tetragonal As4BeGe2Zn(100) surface (I-4, tetragonal), film 11.0 angstroms in thickness by DFT-r2SCAN → conduction band minimum below the vacuum level 4.3 eV
rhombohedral BaF6V(11-20) surface (R-3m, rhombohedral), film 3.7 angstroms in thickness by HISS → conduction band minimum below the vacuum level 4.5 eV
orthorhombic CdSSeZn(100) surface (Pmn2_1, orthorhombic), film 8.1 angstroms in thickness by DFT-PBEsol → conduction band minimum below the vacuum level 4.0 eV
monoclinic AsGa3P2(100) surface (C2/m, monoclinic), film 11.8 angstroms in thickness by HISS+SOC → conduction band minimum below the vacuum level 3.8 eV
orthorhombic CuNaTe3Zr(001) surface (Pnma, orthorhombic), film 16.3 angstroms in thickness by DFT-r2SCAN → conduction band minimum below the vacuum level 4.4 eV
S2Zr, 2D sheet by HISS → conduction band minimum below the vacuum level 5.1 eV
AsISr2, film, in (11-20) orientation,, ~9 Å thick, indexed on the ordered crystal's axes, outermost As replaced by P by DFT-HSE06 → conduction band minimum below the vacuum level 1.9 eV
BaS3 (Aea2), (100) surface, 10.3 Å film by HISS+SOC → conduction band minimum below the vacuum level 2.6 eV
SSeZr, 2D sheet by BLYP (remark: doubtful) → conduction band minimum below the vacuum level 4.8 eV
MoSe4Ta, 2D sheet by DFT (LDA) → conduction band minimum below the vacuum level 5.4 eV
monoclinic Ga3In2P2Sb3(010) surface (Cm, monoclinic), film 8.5 angstroms in thickness by DFT-r2SCAN → conduction band minimum below the vacuum level 3.9 eV
Tl5BiSe4 (C2/m), (100) surface, 8.4 Å film by DFT-r2SCAN → conduction band minimum below the vacuum level 3.6 eV
monoclinic Br2ISc (C2/m, monoclinic), 2D sheet, 1L nanosheet by rVV10 → conduction band minimum below the vacuum level 4.3 eV
BaSrBiAt (R3m), (11-20) surface, 5.0 Å film by sX-LDA → conduction band minimum below the vacuum level 2.7 eV
Ag3BrI2 (Imm2), (100) surface, 11.3 Å film by r2SCAN+D4 → conduction band minimum below the vacuum level 4.2 eV
tetragonal O4RuTa(110) surface (I4_1md, tetragonal), film 9.6 angstroms in thickness by DFT-HSE06 → conduction band minimum below the vacuum level 6.1 eV